{"formula": "stishovite (SiO2)", "sg": "P42/mnm", "case": "(110) surface plane, t_film = 14.8 Å", "xc": "PBE+D3(BJ)", "specific surface energy [J/m²]": 1.7, "experiment": "SiO2 (phase not stated): mean surface energy 0.307 J/m² (silica)"}
{"formula": "MgZnGeO4", "sg": "Imma", "xc": "rigid-ion Morse (force field)", "volume per atom [A^3/atom]": 10}
{"formula": "PbGeS3", "case": "2D sheet", "xc": "PBEsol", "unit-cell edge length a [Å]": 6.827, "lattice constant b [Å]": 10.31, "height difference Δz between the highest and lowest atoms [Å]": 7.252}
{"formula": "CrPtTe4", "sg": "P-3m1", "xc": "PBEsol", "unit-cell edge length a [Å]": 3.956, "unit-cell parameter c [Å]": 10.83, "mass density [g/cc]": 8.569, "mean distance to the closest neighbouring atom [Å]": 2.681, "minimum nearest-neighbour distance [Å]": 2.667}